* orthorhombic Cu3La2Si (Pmm2): r²SCAN Debye temperature derived from elastic moduli 213.1 K
* triclinic Hg4As5P3 (P1): HISS calculated band gap Eg 1.7 eV
* monoclinic Ti4S5Se3 (Pm): BEEF-vdW V/N 22 Å³/atom
* monoclinic Ga2S5 (C2/m): r2SCAN+rVV10 formation energy per atom -0.5 eV atom⁻¹
* D019 Co3W, -3% equibiaxial strain in (10-10): optB88-vdW density of states N(E) averaged over approximately EF ± 0.2 eV 0.780 states/eV per atom, spin polarization near the Fermi level -7.28 %, largest local magnetic moment (spin contribution) 0.295 μB
* triclinic GaAlIn2Te6 (P1): r²SCAN bulk modulus 24 GPa
* rhombohedral CuAgMo3Ti3 (R3): HSE V/N 15 Å³/atom
* orthorhombic W4Si3C (Fmm2): PET-MAD-S 1.6 (machine-learned potential) aggregate shear-wave velocity VS 3.102 km s⁻¹, Debye temperature derived from elastic moduli 427.8 K
* orthorhombic AlGaSe2 (Pnma): r²SCAN average electron effective mass 0.43 mₑ
* trigonal Pd2TiO6 (P-31m), same cell size and shape as ZrPd2O6: PBE0 calculated smallest direct gap 2.874 eV
* rhombohedral NbCuO3 (R-3): r²SCAN (remark: doubtful: two programs disagree under PBEsol) formation energy per atom -2.1 eV atom⁻¹
* monoclinic ZnAg2SiSe2S2 (C2): r²SCAN calculated band gap Eg 1.7 eV